Calculated properties

We ran PBEsol on Sc<sub>2</sub>RuFeO<sub>6</sub> (Pmm2, #25) and found that its E<sub>form</sub> is -1.90 eV/atom. We ran PBE+U on TlPbV<sub>2</sub>F<sub>9</sub> (C2/c, #15) and found that its E<sub>form</sub> is -2.93 eV/atom. We ran MACE-MPA-0 (machine-learned potential) on NbRhCoAg (Pmmm, #47) and found that its E<sub>form</sub> is 0.03 eV/atom. We ran LDA on Na2TaNbO6 (R3) (remark: doubtful: it includes the strain energy of another functional's geometry) and found that its E<sub>form</sub> is -2.89 eV/atom.